First-principles data

compound; space group; case; functional; result; expt.
Au₃PdMo₇V; #12; -; r2SCAN; "mass density 12.42 g/cm³; decomposition energy ΔEd (compound minus competing phases) 59 meV atom⁻¹; cohesive energy Ec 4.88 eV/atom; total density of states (TDOS) at EF 0.51 per eV per atom"; -
Al₂Be₁₁Pd₁₃; #65; -; r2SCAN; "mass density 8.43 g/cm³; decomposition energy ΔEd (compound minus competing phases) 23 meV atom⁻¹; cohesive energy Ec 4.54 eV/atom; total density of states (TDOS) at EF 0.38 per eV per atom"; -
Zn₅Se₄S; #160; -; r2SCAN; "mass density 5.07 g/cm³; decomposition energy ΔEd (compound minus competing phases) 8 meV atom⁻¹; cohesive energy Ec 2.91 eV/atom"; -
Zr₁₂Li₂₃N₂₃; #146; -; r2SCAN; "mass density 4.30 g/cm³; decomposition energy ΔEd (compound minus competing phases) 32 meV atom⁻¹"; -
Cr₂Bi₄Ca₃O₁₉; #148; -; r2SCAN+rVV10; "mass density 5.00 g/cm³; decomposition energy ΔEd (compound minus competing phases) 100 meV atom⁻¹; cohesive energy Ec 4.56 eV/atom"; -
CsPb26Se26F; Fm-3m; -; HSEsol; "mass density 8.23 g/cm³; decomposition energy ΔEd (compound minus competing phases) 22 meV atom⁻¹"; -
Ti2SbTe2; P63/mmc; -; r2SCAN; "mass density 6.03 g/cm³; decomposition energy ΔEd (compound minus competing phases) 25 meV atom⁻¹; cohesive energy Ec 4.00 eV/atom"; -
BiPt₂Y₂Pr₂Ca; #121; -; r2SCAN; "mass density 8.23 g/cm³; total density of states (TDOS) at EF 0.882 per eV per atom"; -
Pd₃RhFe₆; #12; -; r2SCAN; "mass density 9.42 g/cm³; decomposition energy ΔEd (compound minus competing phases) 56 meV atom⁻¹; cohesive energy Ec 4.66 eV/atom; total density of states (TDOS) at EF 0.47 per eV per atom"; -
Ru₂PdBa₃O₉; #194; -; r2SCAN; "mass density 6.78 g/cm³; decomposition energy ΔEd (compound minus competing phases) -5 meV atom⁻¹; cohesive energy Ec 5.16 eV/atom"; -
InAu₂IrZr₂; #38; -; LDA; "mass density 13.52 g/cm³; decomposition energy ΔEd (compound minus competing phases) 101 meV atom⁻¹; total density of states (TDOS) at EF 0.55 per eV per atom"; -
Tl2Ti2O5; Pbam; -; r2SCAN; "mass density 7.21 g/cm³; decomposition energy ΔEd (compound minus competing phases) 121 meV atom⁻¹; cohesive energy Ec 5.46 eV/atom"; -
AlFeLa₂O₆; #148; -; r2SCAN+U; "mass density 6.55 g/cm³; decomposition energy ΔEd (compound minus competing phases) 21 meV atom⁻¹"; -
InHf₂; #194; -; r2SCAN; "mass density 11.55 g/cm³; decomposition energy ΔEd (compound minus competing phases) 70 meV atom⁻¹; cohesive energy Ec 5.19 eV/atom; total density of states (TDOS) at EF 0.67 per eV per atom"; -
MoNb₂O₈; #8; -; r2SCAN; "mass density 4.40 g/cm³; decomposition energy ΔEd (compound minus competing phases) 20 meV atom⁻¹; cohesive energy Ec 6.33 eV/atom"; -
Mn₅CuAg₆F₃₆; #2; -; r2SCAN+U; "mass density 4.57 g/cm³; decomposition energy ΔEd (compound minus competing phases) 8 meV atom⁻¹; total density of states (TDOS) at EF 0.34 per eV per atom"; -
Be₂ReO₂HN₂; #31; -; r2SCAN+rVV10; "mass density 7.02 g/cm³; decomposition energy ΔEd (compound minus competing phases) 31 meV atom⁻¹; cohesive energy Ec 5.80 eV/atom"; -
Hg₇Ag₁₆EuGe₈Te₁₆Se₁₆; #3; -; r2SCAN+rVV10; "mass density 6.50 g/cm³; decomposition energy ΔEd (compound minus competing phases) 48 meV atom⁻¹; cohesive energy Ec 2.92 eV/atom"; -
Zr₃ThS₈; #164; -; r2SCAN+D4; "mass density 4.23 g/cm³; decomposition energy ΔEd (compound minus competing phases) 84 meV atom⁻¹"; -
Y₄Si₃; #220; -; r2SCAN+rVV10; "mass density 4.33 g/cm³; decomposition energy ΔEd (compound minus competing phases) 11 meV atom⁻¹; cohesive energy Ec 5.39 eV/atom; total density of states (TDOS) at EF 0.07 per eV per atom"; -
Ga₃Pt₂; #164; non-spin-polarized; r2SCAN; "mass density 12.17 g/cm³; cohesive energy Ec 4.62 eV/atom; total density of states (TDOS) at EF 0.249 per eV per atom"; -
In₃La; #221; -; r2SCAN; "mass density 7.41 g/cm³; decomposition energy ΔEd (compound minus competing phases) 10 meV atom⁻¹; cohesive energy Ec 3.37 eV/atom; total density of states (TDOS) at EF 0.58 per eV per atom"; -
Sm₆₃Fr; #225; -; r2SCAN; "mass density 7.34 g/cm³; total density of states (TDOS) at EF 1.27 per eV per atom"; -
SrBAsO₅; #144; -; r2SCAN; "mass density 4.21 g/cm³; decomposition energy ΔEd (compound minus competing phases) -13 meV atom⁻¹; cohesive energy Ec 5.53 eV/atom"; -
Cu2NiCoTe8; P-3m1; -; r2SCAN+rVV10; "mass density 7.71 g/cm³; cohesive energy Ec 3.26 eV/atom; total density of states (TDOS) at EF 0.657 per eV per atom"; -
Co2ZnSb; P-3m1; -; r2SCAN; "mass density 7.28 g/cm³; decomposition energy ΔEd (compound minus competing phases) 206 meV atom⁻¹; cohesive energy Ec 3.24 eV/atom; total density of states (TDOS) at EF 0.80 per eV per atom"; -
tetragonal BaCN₂; -; -; r2SCAN; "mass density 4.51 g/cm³; decomposition energy ΔEd (compound minus competing phases) -430 meV atom⁻¹; cohesive energy Ec 5.75 eV/atom"; BaCN2 (orthorhombic, Pn21a or Pnma): density 3.11 g/cm³ (single crystal, X-ray density, X-ray diffraction)
CaSrO₂; #166; -; r2SCAN+rVV10; "mass density 4.34 g/cm³; decomposition energy ΔEd (compound minus competing phases) 28 meV atom⁻¹; cohesive energy Ec 5.60 eV/atom"; -
HeY₈P₈; #216; non-spin-polarized; r2SCAN; "mass density 4.28 g/cm³; cohesive energy Ec 5.19 eV/atom; total density of states (TDOS) at EF 0.046 per eV per atom"; -
TaHfC₂; #194; -; r2SCAN; "mass density 13.58 g/cm³; cohesive energy Ec 8.24 eV/atom; total density of states (TDOS) at EF 0.527 per eV per atom"; Ta0.5Hf0.5C (alloy, rock salt, Fm-3m): density 13.6 g/cm³ (X-ray diffraction)
Li₈Ge₂TeSe₇; #6; -; r2SCAN+rVV10; "mass density 3.53 g/cm³; decomposition energy ΔEd (compound minus competing phases) 11 meV atom⁻¹; cohesive energy Ec 3.40 eV/atom"; -
Ni₄NpAs₂; #136; -; r2SCAN; "mass density 10.41 g/cm³; decomposition energy ΔEd (compound minus competing phases) 14 meV atom⁻¹; cohesive energy Ec 4.66 eV/atom; total density of states (TDOS) at EF 0.74 per eV per atom"; -